cobalt aluminum silicide Co3Al2Si [P4/mmm, #123], substitutional Ga on the Al site (Ga_{Al}), 1 out of 8; DFT-HSE06 (remark: doubtful: it includes the strain energy of another functional's geometry); substitution energy: 0.70 eV
GeBi4Se7 [P-3m1, #164], substitutional Pb on the Bi site (Pb_{Bi}) (site 2 of 2), 1 out of 12; PET-OMat-S (machine-learned potential) (remark: doubtful: it includes the strain energy of another functional's geometry); substitution energy: 0.13 eV
L12 TaIr3 [Pm-3m], Bi substituting for Ta, 1 in 8; DFT-r2SCAN; substitution energy: 4.51 eV
Co3ZnC [R-3m], In substituting for Zn, 1 in 7; MACE-MPA-0 (machine-learned potential); substitution energy: 0.23 eV
AlB2-type TaB2 [P6/mmm, #191], substitutional Ca on the Ta site (Ca_{Ta}), 1 out of 24; PET-MAD-S 1.6 (machine-learned potential); substitution energy: 0.76 eV
Pt-Zn-Sn compound Pt9Zn2Sn [P4/mmm, #123], substitutional Au on the Pt site (Au_{Pt}) (site 1 of 4), 1 out of 18; DFT-HSE06 (remark: doubtful: it includes the strain energy of another functional's geometry); substitution energy: 0.62 eV
MgHg3Se2Te2 [Cmm2], S substituting for Se, 1 in 8; DFT-HSE06 (remark: doubtful: it includes the strain energy of another functional's geometry); substitution energy: 0.11 eV
SnGe4Si [P3m1, #156], substitutional Bi on the Ge site (Bi_{Ge}) (next to 1 Si and 3 Sn), 1 out of 16; optB88-vdW (remark: doubtful); substitution energy: 0.95 eV